{"compound": "As3In4P", "space_group": "P-43m, no. 215", "method": "r2SCAN", "volume [Å³ per atom]": 27.8}
{"compound": "Mn-Pt-Zn compound MnPtZn2", "space_group": "Fm-3m, no. 225", "system": "(110)-oriented surface", "method": "r2SCAN", "electron work function [eV]": 4.66}
{"compound": "barium europium nitride BaEuN2", "space_group": "C2/m, no. 12", "method": "r2SCAN+rVV10", "ΔE_f [eV/atom]": -0.89}
{"compound": "thallium aluminum selenide TlAlSe2", "space_group": "I4/mcm, no. 140", "system": "(100)-oriented surface", "method": "r2SCAN", "surface energy [J m⁻²]": 0.20}